| Crystal | Symmetry | System | Theory | Remark | Energy of formation [eV] |
|---|---|---|---|---|---|
| Ca3Pt4Si2 | C2/m | neutral Pt vacancy (9-fold site), 27-atom cell, from the pure elements | LDA | doubtful: it includes the strain energy of another functional's geometry | 1.81 |